Simulation summary

W₆NbTa [Imm2], (010) slab, slab thickness = 11.2 Å by r²SCAN+SOC (remark: doubtful: it includes the strain energy of another functional's geometry) → surface energy per unit area 3.3 J m⁻²